First-principles data

Crystal  Space group  Case  Method  Remark  Quasiparticle ionisation energy (IE) from G_0W_0 [eV]  E$_{vac}$ − E$_{CBM}$ (G_0W_0) [eV]
Ba$_{3}$Er$_{2}$O$_{5}$Cl$_{2}$  I4/mmm, tetragonal  (001) facet  G0W0 from r2SCAN, with the vacuum from r2SCAN  4f levels left out  6.99  1.10
Li$_{3}$ScO$_{3}$  R$\bar{3}$, rhombohedral  (10$\bar{1}$0) facet  band alignment in G0W0 (on r2SCAN's bands)  about 1.6 eV more on a face of like energy  6.02  -1.74